compound & space group & system & functional & remark & result & observed \\
\hline
zinc-blende CdSe & No. 216 & - & r2SCAN+rVV10 & - & κ_L along the highest-κ direction at 300 K (r2SCAN, BTE) 7.13 W m⁻¹ K⁻¹ & - \\
Dy₂HfS₅ & No. 62 & - & r2SCAN & - & κ_L along the highest-κ direction at 300 K (r2SCAN, BTE) 3.55 W m⁻¹ K⁻¹ & - \\
Ag2B2SeS3 & C2 & - & r2SCAN & - & κ_L along the highest-κ direction at 300 K (r2SCAN, BTE) 1.54 W m⁻¹ K⁻¹ & - \\
LiScO2 & I41/amd & - & r2SCAN & - & κ_L along the highest-κ direction at 300 K (r2SCAN, BTE) 5.81 W m⁻¹ K⁻¹ & - \\
Ga2AlSb3 & I-4m2 & - & r2SCAN+rVV10 & - & κ_L along the highest-κ direction at 300 K (r2SCAN, BTE) 39.97 W m⁻¹ K⁻¹ & - \\
epsilon-FeSi & - & temperature: 300 & r2SCAN & - & κ_L along the highest-κ direction at 300 K (r2SCAN, BTE) 28.43 W m⁻¹ K⁻¹; isotopically pure average lattice thermal conductivity at 300 K (r2SCAN, BTE) 29.28 W m⁻¹ K⁻¹; proportion of heat-carrying phonon scattering due to four-phonon interactions in an r2SCAN BTE calculation at 300 K 3.2 %; phonon MFP at 50% of cumulative κ_L at 300 K from the Boltzmann transport equation with r2SCAN 43.1 nm; r2SCAN phonon thermal conductivity in the a direction at 300 K from Boltzmann transport theory 28.43 W m⁻¹ K⁻¹; κ_ph(300 K) parallel to b from the Peierls–Boltzmann equation at the r²SCAN level 28.43 W m⁻¹ K⁻¹ & thermal conductivity = 10 W/(m K) (298 K) \\
MnCo5Ga4 & P4/mmm & temperature: 300 & r2SCAN & without scattering by electrons or spins; metallic, and in good metals electrons carry most of the heat; the lattice part leaves out scattering by electrons, so may be too high & κ_L along the highest-κ direction at 300 K (r2SCAN, BTE) 19.37 W m⁻¹ K⁻¹; isotopically pure average lattice thermal conductivity at 300 K (r2SCAN, BTE) 17.94 W m⁻¹ K⁻¹; r2SCAN phonon thermal conductivity in the a direction at 300 K from Boltzmann transport theory 19.37 W m⁻¹ K⁻¹; κ_ph(300 K) parallel to b from the Peierls–Boltzmann equation at the r²SCAN level 19.37 W m⁻¹ K⁻¹; c-axis lattice thermal conductivity at 300 K from the Boltzmann transport equation with r2SCAN 14.20 W m⁻¹ K⁻¹ & - \\
Cu₃PSe₄ & No. 121 & temperature: 300 & r2SCAN & - & κ_L along the highest-κ direction at 300 K (r2SCAN, BTE) 3.41 W m⁻¹ K⁻¹; isotopically pure average lattice thermal conductivity at 300 K (r2SCAN, BTE) 3.36 W m⁻¹ K⁻¹; proportion of heat-carrying phonon scattering due to four-phonon interactions in an r2SCAN BTE calculation at 300 K 15.9 %; phonon MFP at 50% of cumulative κ_L at 300 K from the Boltzmann transport equation with r2SCAN 99.0 nm; r2SCAN phonon thermal conductivity in the a direction at 300 K from Boltzmann transport theory 3.41 W m⁻¹ K⁻¹; κ_ph(300 K) parallel to b from the Peierls–Boltzmann equation at the r²SCAN level 3.41 W m⁻¹ K⁻¹ & - \\
stannite Cu₂ZnSiTe₄ & No. 121 & - & r2SCAN & - & κ_L along the highest-κ direction at 300 K (r2SCAN, BTE) 9.25 W m⁻¹ K⁻¹ & - \\
RuGa₂ & No. 70 & - & r2SCAN & - & κ_L along the highest-κ direction at 300 K (r2SCAN, BTE) 10.39 W m⁻¹ K⁻¹; r2SCAN gain in phonon thermal conductivity at 300 K with all elements monoisotopic 2.8 % & - \\
hexagonal YGaO₃ & No. 185 & - & r2SCAN & - & κ_L along the highest-κ direction at 300 K (r2SCAN, BTE) 14.72 W m⁻¹ K⁻¹ & - \\
MgBeGe₂P₄ & No. 82 & - & r2SCAN & - & κ_L along the highest-κ direction at 300 K (r2SCAN, BTE) 28.52 W m⁻¹ K⁻¹ & - \\
CuMg₂AlSe₄ & No. 121 & - & r2SCAN & - & κ_L along the highest-κ direction at 300 K (r2SCAN, BTE) 5.65 W m⁻¹ K⁻¹ & - \\
AgMg₂InSe₄ & No. 8 & - & r2SCAN & - & κ_L along the highest-κ direction at 300 K (r2SCAN, BTE) 1.74 W m⁻¹ K⁻¹ & - \\
BaSiP₂ & No. 122 & temperature: 300 & r2SCAN & - & κ_L along the highest-κ direction at 300 K (r2SCAN, BTE) 3.30 W m⁻¹ K⁻¹; isotopically pure average lattice thermal conductivity at 300 K (r2SCAN, BTE) 2.88 W m⁻¹ K⁻¹; proportion of heat-carrying phonon scattering due to four-phonon interactions in an r2SCAN BTE calculation at 300 K 10.5 %; phonon MFP at 50% of cumulative κ_L at 300 K from the Boltzmann transport equation with r2SCAN 49.5 nm; r2SCAN phonon thermal conductivity in the a direction at 300 K from Boltzmann transport theory 3.30 W m⁻¹ K⁻¹; κ_ph(300 K) parallel to b from the Peierls–Boltzmann equation at the r²SCAN level 3.30 W m⁻¹ K⁻¹ & - \\
GaTe & No. 160 & - & r2SCAN+D4 & - & κ_L along the highest-κ direction at 300 K (r2SCAN, BTE) 18.53 W m⁻¹ K⁻¹ & - \\